{"compound": "isolated slab with 4 metal-atom layers built from bulk ferroelectric Pca21 Hf0.5Zr0.5O2 in the (010) orientation", "system": "polar axis c, Hf and Zr in alternate planes, bare", "method": "LDA on r2SCAN+rVV10 geometries", "remark": "not checked against measurements; it may have no barrier to the lower form; only metastable", "specific surface energy (mean of both faces) [J/m^2]": 2.01, "energy measured from that of the bulk P21/c monoclinic structure [meV per cation]": 875.0, "size of the vacuum-level shift from one face to the other [eV]": 0.00}